Sn$_{2}$GaSb (space group I$\bar{4}$2d), face: (0 0 1); r2SCAN+rVV10; E$_{surf}$ of the energetically most favourable (001) termination 0.57 J/m²
ScCuBa$_{2}$O$_{4}$ (space group P4/mmm), face: (0 0 1); r2SCAN; E$_{surf}$ of the energetically most favourable (001) termination 0.92 J/m²; work function Φ of the (001) surface (lowest-energy termination) 4.06 eV
GaZn$_{2}$AgSe$_{4}$ (space group I$\bar{4}$2m); r2SCAN; E$_{surf}$ of the energetically most favourable (001) termination 0.413 J/m²
Pd$_{5}$Te (space group C2/m), face: (0 0 1); r2SCAN; E$_{surf}$ of the energetically most favourable (001) termination 0.59 J/m²; work function Φ of the (001) surface (lowest-energy termination) 4.57 eV